Compound  Symmetry  System  Theory  Result
TiMoN₂O₂  C2/m, monoclinic  +1% equibiaxial strain in (010)  DFT (LDA)  calculated energy gap 1.50 eV
LiF2H  R-3m  +1% biaxial strain in the (0001) plane  DFT-PBE  static εr 9.7